DFT results

Li2Ta3Nb3O16 [#5] / mTASK / hole eff. mass (directional harmonic avg.) 2.057 m0
tetradymite Bi2Te2S / rVV10 (remark: without LO-TO splitting) / highest phonon wavenumber at q = 0 (without LO–TO splitting) 183 cm⁻¹
GaAl2P3 [#44] / DFT (PBEsol) / low-frequency dielectric constant 11.2
lithium hydrogen sulfide [#40], constrained to the LiHSe lattice / PET-OMAD-S (machine-learned potential) (remark: doubtful: it relaxed to a cell whose proportions differ from the given one's by over 8%) / minimum optical phonon frequency ω_min at the Γ point (imaginary modes negative) 116.2 cm⁻¹
MgAu2GeO4 [#82] / MS2 (remark: doubtful: it includes the strain energy of another functional's geometry) / ΔE_f -1.08 eV per atom
MoGaO4 [#109] / DFT (PBEsol) / K_0 219 GPa
MnP-type nickel monosilicide [#62], -3% [001] uniaxial strain / PBEsol+DMFT / calculated E_g 0.00 eV [experiment: unstrained NiSi (Pnma): band gap = 0 eV (metallic, no gap)]
RhPd [#164] / r2SCAN meta-GGA / length of lattice vector a 2.721 Å / unit-cell parameter c 8.968 Å / volumetric mass density 12.09 g/cc / average distance from each atom to its closest neighbor 2.677 Å
1T-palladium diselenide, at p = 10 GPa / DFT (PBEsol) / minimum optical phonon frequency ω_min at the Γ point (imaginary modes negative) 116.0 cm⁻¹
RuIr2Si2 [#164] / r2SCAN+rVV10 / mean atomic volume 14.0 A^3/atom
RbLi2CuSe2 [#107] / DFT (PBEsol) / minimum optical phonon frequency ω_min at the Γ point (imaginary modes negative) 12.46 cm⁻¹ / average electronic part of the relative permittivity 4.520 / E_onset (α = 10 μm⁻¹) 3.018 eV / reflectance at 589 nm 17.81 % / optical constant n at 589 nm 2.461 / extinction coefficient κ (λ = 589 nm) 0.000
MnPt3O6 [#65] / r2SCAN meta-GGA (remark: not the ground state) / net magnetic moment μ 0.50 μB/atom